{"compound": "AlFe3Si2", "space_group": "P4/mmm", "method": "HISS", "cell volume per atom [Å³/atom]": 10.1}
{"compound": "AgAuLaSi2", "space_group": "F222", "method": "HSE06", "computed band-gap energy [eV]": 0.00}
{"compound": "AsIn3Te4Zn", "space_group": "P1", "method": "HISS", "cell volume per atom [Å³/atom]": 32.4}
{"compound": "C2Cr", "space_group": "P6_422", "method": "PET-OMat-S (machine-learned potential)", "E_f [eV atom⁻¹]": 1.11}